DFT results

Crystal  Symmetry  Functional  Result
Sr6Te5  C2/m  r²SCAN+rVV10  electron effective mass m_e* at 13° to [10−1] 0.50 m_e; electron effective mass m_e* at 13° to [101] 0.52 m_e; electron m* (∥ b) 0.59 m_e
Sn5Ag  Cmmm  r²SCAN  bandgap calculated with spin–orbit coupling (SOC) 0.00 eV